First-principles data

HSE06 on r²SCAN+rVV10 geometries run on polar orthorhombic (Pca21) HfO₂ with Ca on 6.25% of the cation sites and W on 6.25% of the cation sites, zero stress, one Hf₂₈Ca₂W₂O₆₄ SQS supercell, coherent switching, oxygen moving across the cation planes, Pbcm pathway finished: computed Eg (at the transition state) = 3.83 eV
r²SCAN on HSE06 geometries run on periclase (MgO), F_O-Sc_Mg associate, charge 0, spin 1, about Cs symmetry, nucleus: O with 6 Mg at 2.06 to 2.14 Å, 3.62 Å from the atom with the most spin (remark: the ground state is unsure; in a test radical the isotropic part was over 25% off the all-electron value) finished: ¹⁷O isotropic hyperfine coupling constant = -47.6 MHz, ¹⁷O dipolar hyperfine coupling T (A∥ = a_iso + 2T) = -2.91 MHz
DFT (PBEsol) run on β-Si3N4(0001) with 6.0 NH2 and 6.0 NH per nm², band of the skeletal bend at Si bonded to C, N and two O (mixed with the Si-C stretch of C bonded to two C and Si; the highest in wavenumber of 3 such; one mode per cell) at the reacting site after the step N-H* + SiPh(OMe)3 → N-SiPh(OMe)2* + MeOH, 1.5 nm² cell (remark: not checked against measurements; the product may have lower forms) finished: IR intensity per cell with the field normal to the surface = 1.7 km/mol
rev-vdW-DF2 on r²SCAN+rVV10 geometries run on one Si atom on free-standing graphene with a single C vacancy whose 3 rim atoms are replaced by N, transition-state structure for through-plane transport finished: net spin magnetic moment μs = 0.79 μ_B
LAK on r²SCAN geometries run on amorphous indium zinc oxide with an atomic In:Zn ratio of 1:2, O atom (bonded to 4 Zn at 1.92 to 2.04 Å), melt-quench model no. 6, without defects (remark: such values missed their lab check; a learned potential made the glass) finished: ¹⁷O quadrupole coupling constant (C_Q) = 4.41 MHz
r²SCAN ΔSCF on r²SCAN+rVV10 geometries run on hydroxylated wurtzite ZnO(0001) surface with 5.6 OH per nm² in bridge sites, surface O atom (bonded to Zn, and to Si of the adsorbate; 0.1 Å above the adsorbate-free surface's top heavy atom) beside the adsorbed product of the step O-H* + SiH3(NiPr2) → O-SiH3* + HNiPr2, adsorbed at a surface density of 0.92 × 10¹⁴ per cm² (remark: its lab check passed, but had no case like this; the slab has an unscreened polarization field; the slab's own field lowers the top's lines by roughly 0.2 eV against the substrate's; the product may have lower forms) finished: O 1s core-level binding energy (CLBE, from the surface's pre-adsorption vacuum level, aligned to one measured peak) = 533.98 eV, ΔBE(O 1s) vs. the substrate peak = 0.70 eV, O 1s XPS shift due to initial-state effects, measured from the substrate's own peak = 0.06 eV
r²SCAN ΔSCF run on Si2N2O (Cmc21), Al on Si's site next to O on N's site, charge 0, atom: N with 2 Si at 1.69 Å and 1 Al at 1.80 Å, 1.8 Å from the defect (remark: such values missed their lab check) finished: change in nitrogen 1s binding energy from its perfect-crystal value = -0.74 eV, N 1s initial-state CLS vs. defect-free bulk = -0.75 eV, final-state relaxation contribution to the N 1s BE shift from the perfect-lattice value = 0.01 eV
RPBE//rev-vdW-DF2 run on atomic N adsorbed on Mo(110) precovered with 2.9 (CH3)3CN per nm², 1.75 nm² cell (remark: the same calculation in rev-vdW-DF2 missed its lab check on clean surfaces) finished: ΔEf [NH₃(g)/H₂(g) reference] = -0.55 eV
r²SCAN with semicore states run on amorphous indium gallium zinc oxide with an atomic ratio of In:Ga:Zn = 1:1:2, Zn atom (bonded to 4 O at 1.94 to 2.14 Å) (the higher in coupling of 2 such), melt-quench model no. 7, without defects (remark: such values missed their lab check; a learned potential made the glass) finished: ⁶⁷Zn quadrupole coupling constant (C_Q) = 25.9 MHz
r²SCAN+rVV10 run on fluorinated monoclinic ZrO2(-111), with 18.0 F per nm², top Zr atom (originally bonded to 6 F; already out on the surface, 6.4 Å from its lattice site) carrying 4 NH2 (the surface has 4 F fewer), in a rebuilt form of the surface, 1.33 nm² cell (remark: a state may be metastable; includes a rearrangement of the surface; the surface has many rebuilt forms, and lower ones may exist; the surface is metastable, as it has a lower form) finished: atoms-in-molecules (AIM) Bader charge of Zr = 2.63 e, total ligand charge from Bader analysis = -2.24 e, outward shift of the Zr atom = -0.74 Å, shortest Zr–surface bond length = 2.35 Å, number of surface bonds retained by the Zr atom = 1
r²SCAN with semicore states run on amorphous gallium zinc oxide with an atomic Ga:Zn ratio of 1:2, Zn atom (bonded to 4 O at 2.00 to 2.05 Å), melt-quench model no. 7, without defects (remark: such values missed their lab check; a learned potential made the glass) finished: ⁶⁷Zn quadrupole coupling constant (C_Q) = -19.8 MHz
r²SCAN+rVV10 run on a single Ti adatom on W(110) under 3% of biaxial tension (remark: this method missed its lab check on metal adatoms) finished: ΔE_ads from the free atom (negative = exothermic) = -5.285 eV